DFT results

* TaMnFe2C (P4/mmm): r2SCAN Ta 5d partial density of states at the Fermi level per eV per Ta atom 0.30, Mn 3d partial density of states at the Fermi level per eV per Mn atom 0.74, Fe 3d partial density of states at the Fermi level per eV per Fe atom 0.40, C 2p partial density of states at the Fermi level per eV per C atom 0.050
* rhombohedral CuPdSrZn (R3m, No. 160): r2SCAN (remark: metallic, and in good metals electrons carry most of the heat) κel at 300 K from the Wiedemann–Franz relation 60 W m⁻¹ K⁻¹, B/G ratio 2.27, longitudinal acoustic velocity 3.81 km s⁻¹, speed of sound (transverse waves) 2.01 km s⁻¹, Debye velocity 2.24 km s⁻¹, Debye temperature TD 241 K, minimum lattice thermal conductivity κ_min 0.56 W m⁻¹ K⁻¹
* Mg5RhAu4 (P4/mmm): r2SCAN hyperbolic bandwidth 0.00 eV, mean imaginary part of the interband dielectric function from 800 to 2500 nm 52
* tetragonal AlHf4Ru5 (P4/mmm, No. 123): r2SCAN B0 211 GPa